DFT results

[DD-r²SCAN] beta-silicon nitride (space group P63/m, No. 176), nitrogen vacancy defect, N site surrounded by 3 Si atoms averaging 1.73 Å away, m_tot(q = +1) = 0 μB, m_tot(q = 0) = 1 μB (remark: such values missed their lab check): vertical optical emission energy, conduction band to defect, charge +1 before capture = 2.41 eV, vertical photoionization energy for electron emission from charge state 0 = 4.64 eV, vertical PL energy, valence band hole captured by the defect at q = 0 = 2.31 eV, vertical photoionisation energy for hole release from charge state +1 = 4.54 eV
[HSE06] monoclinic hafnium dioxide, phosphorus on the oxygen site, O site surrounded by 3 Hf atoms averaging 2.08 Å away, m_tot(q = +7) = 0 μB, m_tot(q = +6) = 1 μB (remark: it has rearranged away from the named sites; one charge is never the lowest (negative U); an unsure charge correction; the host also self-traps holes; such energies were too low in their lab check): vertical PL energy, valence band hole captured by the defect at q = +6 = 0.50 eV, vertical photoionisation energy for hole release from charge state +7 = 4.41 eV